Simulation summary

## 4H-SiC, oxygen–titanium defect pair (O_{C}–Ti_{Si}), 4H polytype, charge state -1, point group Cs
RPBE at r²SCAN's lattice results
average distance between the defect O atom and 2 neighboring Si atoms: 1.700 Å